Simulation summary

According to HISS, Si-site Ag in 4H-silicon carbide (at the h site of Si, total magnetic moment 2 μ_B for q = -1 and 1 μ_B for q = -2) (remark: the spin is unsure; such barriers missed their lab check, and real ones can be far lower) has a Marcus capture barrier (electron capture at charge -1) of 0.96 eV.

According to DD-r2SCAN, Ni on Al's site in wurtzite AlN (P63mc) (net spin 3 μB at charge 0 and 2 μB at charge -1) (remark: such barriers missed their lab check, and real ones can be far lower) has a Marcus capture barrier (hole capture at charge -1) of 1.09 eV.

At the DFT (r2SCAN) level, the Li interstitial in monoclinic hafnia (P2₁/c) (N↑ − N↓ equivalent to 1 μB at q = 0 and 0 μB at q = -1) (remark: one charge is never the lowest (negative U); one charge would lose its carrier to a band; from an extrapolated curve; such barriers missed their lab check, and real ones can be far lower) shows a Marcus capture barrier (electron capture at charge 0) of 0.16 eV.

At the DFT (r2SCAN) level, the Ir interstitial in quartz (silica) (P3₂21) (spin-polarized, total moment 1 μB at charge state +2 and 2 μB at charge state +1, not the lowest-energy structure but a metastable one at charge state +1) (remark: a lower electronic state was found; such barriers missed their lab check, and real ones can be far lower) shows a Marcus capture barrier (electron capture at charge +2) of 1.60 eV, a classical capture barrier from the configuration-coordinate curves (hole capture at charge +1) of 0.03 eV and a Marcus capture barrier (hole capture at charge +1) of 0.00 eV.